PBEsol gives AgBGeSe4 (I-4) an E_form of -0.16 eV per atom. MACE-MPA-0 (machine-learned potential) gives Mn₃FeV₂Al₂ (Fmmm, no. 69) (remark: without LO-TO splitting) a maximum zone-center phonon frequency (no LO-TO splitting) of 368 cm-1. r2SCAN+SOC gives Hf₅Te₄ (I4/m, no. 87) a DOS near EF (about ±0.2 eV) of 0.537 states/eV per atom. LDA gives FePt₂Zn (P4/mmm, no. 123) (+2.4% biaxial (001) strain at constant perpendicular cell length) a DOS near EF (about ±0.2 eV) of 0.488 states/eV per atom, a mean Fermi velocity ⟨vF⟩ of 5.277 10⁵ m/s, a spin polarisation near the Fermi level of -40.83 %, a highest spin magnetic moment among all atomic sites of 2.869 Bohr magnetons, an orbital moment of the most magnetic element of 0.090 Bohr magnetons and an E_strain of 22.11 meV/atom. PBEsol predicts that GaAlPAs (Pmm2) (+2.25% biaxial strain in the (100) plane, other dimensions held) (remark: doubtful) has a static k value of 13.2. HSE06 gives Pb2Cr3As2O2 (I-4m2) a DOS near EF (about ±0.2 eV) of 0.266 states/eV per atom, a spin polarisation near the Fermi level of 36.95 % and a highest spin magnetic moment among all atomic sites of 3.698 Bohr magnetons. PET-OMat-S (machine-learned potential) predicts that MoZn₁₂ (Im3̄, no. 204) has a compression modulus of 79 GPa. PET-MAD-S 1.6 (machine-learned potential) predicts that LuCuMgAs2 (P3m1) (remark: without LO-TO splitting) has a maximum zone-center phonon frequency (no LO-TO splitting) of 309 cm-1.